Computed values

KNaPo (space group P4/nmm)
functional: sX-LDA
median optical transition energy: 4.254 eV

chalcopyrite copper gallium disulfide (space group I-42d)
functional: HSE06 hybrid DFT
median optical transition energy: 7.134 eV

YScC3N6 (space group Cm), 1 + 1 superlattice
functional: mBEEF
median optical transition energy: 6.956 eV

AlAs (space group P42/mnm)
functional: DFT-LDA
median optical transition energy: 4.175 eV

Ge4SeSTe2 (space group Pm), 1 + 1 superlattice
functional: B3LYP
median optical transition energy: 3.896 eV

KScO2 (space group P63/mmc)
functional: HSE06 hybrid DFT
median optical transition energy: 10.49 eV

CaBi2O4 (space group C2/m)
functional: TASK
median optical transition energy: 7.955 eV

Rb2CuAuC4 (space group P4/mmm), 1 + 1 superlattice
functional: HSE06 hybrid DFT
median optical transition energy: 6.380 eV

cubic lanthanum aluminum oxide (space group Pm-3m)
functional: evGW0@r²SCAN
median optical transition energy: 10.93 eV

BiSbNb2O8 (space group Cm), 1 + 1 superlattice
functional: r2SCAN meta-GGA
median optical transition energy: 6.136 eV

LaGaTeSe (space group Pm), 4 + 4 superlattice
functional: r2SCAN meta-GGA
median optical transition energy: 3.667 eV

Cu2AlGaS4 (space group I-4), 1 + 1 superlattice
functional: BEEF-vdW
median optical transition energy: 5.485 eV

ZnCdC2N4 (space group R-3m), 2 + 2 superlattice
functional: HSE06 hybrid DFT
median optical transition energy: 8.381 eV

KNaNb2O6 (space group P4mm), 1 + 1 superlattice
functional: HSE06 hybrid DFT
median optical transition energy: 8.182 eV

Ba2CPNBr2 (space group Cm)
functional: GW (G0W0 from HSE06)
median optical transition energy: 9.247 eV

SbNbO4 (space group Cmc21)
functional: MS0
median optical transition energy: 6.251 eV